First-principles data

Compound, Space group, Case, Theory, Remark, Result
AlSb, F-43m, Hf on Al's site, DD-RSH-CAM, "spin-orbit coupling matters here, and is left out; less sure for a partly filled d or f shell; this method missed its lab check", charge-state transition level (+/0) referenced to the VBM 1.09 eV; charge-state transition level (+/0) under the CBM 0.71 eV; charge-state transition level (0/-) referenced to the VBM 1.48 eV; charge-state transition level (0/-) under the CBM 0.31 eV
clean ruthenium (0001) versus OH-terminated amorphous SiO₂ (4.1 OH/nm²), -, "initial uptake of tris(tert-butoxy)(hydroxy)silane with no inhibitor, p_precursor = 10 Pa", transition-state theory on r²SCAN+rVV10 (no better than guessing on published processes), "this method missed its lab check on sticking probabilities; first steps on ideal surfaces, not a film's selectivity; one patch of a glass that a learned potential made; the limits are for a further step that takes 1 s or no time; the slab has a lower form; this approach missed its lab check on selectivity", "lower bound on log10 of the ratio of uptake rates, Ru(0001) to SiO₂, at 150 °C 0.0; lower bound on log10 of the ratio of uptake rates, Ru(0001) to SiO₂, at 250 °C 4.7; lower bound on log10 of the ratio of uptake rates, Ru(0001) to SiO₂, at 350 °C 5.1; upper bound for the uptake rate on Ru(0001) relative to that on SiO₂, as log10, at 150 °C 4.1; upper bound for the uptake rate on Ru(0001) relative to that on SiO₂, as log10, at 250 °C 6.1; upper bound for the uptake rate on Ru(0001) relative to that on SiO₂, as log10, at 350 °C 6.9"
polar orthorhombic (space group No. 29) Hf₀.₅Zr₀.₅O₂ with Ge on 6.25% of cation sites and uncompensated V_O on 3.12% of the O sublattice, -, "cell and ions relaxed to zero stress, single Hf₁₅Zr₁₅Ge₂O₆₂ SQS cell, single-domain state, 1 along the long axis, 3 along P measured from the fluorite phase", r²SCAN+rVV10, not checked against measurements, second-order elastic constant C44 85 GPa; second-order elastic constant C55 79 GPa; second-order elastic constant C66 107 GPa
4H-silicon carbide, -, "Ni_C, 4H polytype, C k site, charge state +2, off-site Ni resembling an interstitial-vacancy pair, free-carrier scattering neglected, directionally averaged", r²SCAN + T-matrix and Boltzmann transport, this method missed its lab check on dopants that give free carriers; the defect's scattering is probably a little low, "kL (300 K, defect conc. 1e17 cm⁻³) 426 W/mK; lattice component of the thermal conductivity at 300 K with 1 × 10¹⁸ defects per cm³ 402 W/mK; lattice thermal conductivity (LTC) with 1 × 10^19 defects/cm^3 at T = 300 K 295 W/mK; κ_latt(300 K) at a defect concentration of 1×10²⁰ cm⁻³ 135 W/mK"